Calculated properties

compound & space group & theory & plasma energy [eV] & rms electron group velocity at E$_F$ [×10⁵ m/s] & product of electrical resistivity ρ and carrier mean free path λ [×10⁻¹⁶ Ω m²] & min. plasma freq. [eV] & largest principal value of ω$_p$ [eV] & resistivity scaling figure of merit ρλ for the best axis [×10⁻¹⁶ Ω m²] \\
\hline
BaPd$_2$Ag & R$\bar{3}$m & DFT (r2SCAN) & 5.14 & 8.85 & 16.5 & 2.63 & 6.02 & 12.2 \\